Calculated properties

| formula | symmetry | system | method | remark | A_iso(²⁹Si) [MHz] | axial spin-dipolar term b of the ²⁹Si A-tensor (A∥ = a_iso + 2b) [MHz] |
|---|---|---|---|---|---|---|
| 4H-silicon carbide | - | H at an interstitial site adjacent to vanadium incorporated on the Si sublattice, 4H polytype, charge -2, spin 1, on the quasi-cubic site of Si, about Cs symmetry, nucleus: Si with 4 C at 1.83 to 1.90 Å, 3.16 Å from the atom with the most spin, mean of 3 alike | DD-PBE0 on HSE06 geometries | the isotropic part lacks core polarization | -16.7 | -0.64 |
| zinc-blende SiGe | F-43m | Pd on Si's site, an ordered alloy, charge +1, spin 1/2, about C3v symmetry, nucleus: Si with 4 Ge at 2.39 to 2.41 Å, 6.19 Å from the atom with the most spin, mean of 3 alike | HSE06 | sensitive to the k-mesh; the isotropic part lacks core polarization | -18.2 | -4.38 |